First-principles data

crystal, space group, system, method, density of states within about 0.2 eV of the Fermi level [states/eV per atom]
YAgIn, I4mm, "(110) surface, 7.4 Å film", DFT-PBE, 0.693
Li3Al2(0001) surface, "R-3m, no. 166", 18.8 Å film, DFT (LDA), 0.389